| compound | symmetry | functional | remark | average nearest-neighbor distance at the 12-coordinate Co site [Å] |
|---|---|---|---|---|
| Ni4CoSn | C2/m, monoclinic | GGA-PBEsol | - | 2.523 |
| MoIrCo | P2_1/m, monoclinic | r²SCAN | - | 2.639 |
| Pt4CoCu5 | C2/m, monoclinic | r²SCAN | - | 2.648 |
| FePt3Co8 | P2/m, monoclinic | GGA-PBEsol | - | 2.553 |
| Co7Ni3 | C2/m, monoclinic | r²SCAN | - | 2.471 |
| Co3Pd5 | P2/m, monoclinic | GGA-PBEsol | not the ground state | 2.649 |